{"compound": "bare (110) face of RuAl", "system": "surface Ru atom (bonded to 6 Al and 4 Ru, and to C of the adsorbate; 0.2 Å above the adsorbate-free surface's top heavy atom) beside reacted CF3 (split into CF (on Ru) and 2 × F (on Al and Ru)), adsorbed at an areal density of 1.00/nm²", "method": "r²SCAN ΔSCF on r²SCAN+rVV10 geometries", "remark": "its lab check passed, but had no case like this; other products may be lower", "Ru 3d5/2 binding energy shift relative to the substrate peak [eV]": 1.26, "Ru 3d5/2 BE shift from the substrate line (initial-state part only) [eV]": 0.99, "relaxation contribution to the Ru 3d5/2 chemical shift with respect to the substrate peak [eV]": 0.27}